With hybrid DFT (HSE06), we obtain for Mg_{Si}–Sc_{Si} in 4H-SiC (4H polytype, charge 0, spin 3/2, on the hexagonal site of Si and the quasi-cubic site of Si, about Cs symmetry, nucleus: C with 2 Si at 1.82 Å, 1 Mg at 2.08 Å and 1 Sc at 2.10 Å, with the most spin) (remark: the ground state is unsure) a ¹³C hyperfine tensor eigenvalue with the smallest absolute value of -3.09 MHz, a ¹³C hyperfine principal value A2 (intermediate in magnitude) of -4.22 MHz, a ¹³C hyperfine tensor eigenvalue with the largest absolute value of 50.0 MHz and a part of the ¹³C hyperfine constant a_iso due to core-electron spin polarization of -22.1 MHz.
With hybrid DFT (HSE06), we obtain for Al on C's site next to Mg on C's site in C (space group Fd-3m) (charge +1, spin 1, about C3v symmetry, nucleus: C with 4 C at 1.54 to 1.55 Å, 2.52 Å from the atom with the most spin, mean of 3 alike) a ¹³C hyperfine tensor eigenvalue with the smallest absolute value of 1.63 MHz, a ¹³C hyperfine principal value A2 (intermediate in magnitude) of 3.28 MHz, a ¹³C hyperfine tensor eigenvalue with the largest absolute value of 3.64 MHz and a part of the ¹³C hyperfine constant a_iso due to core-electron spin polarization of -0.83 MHz.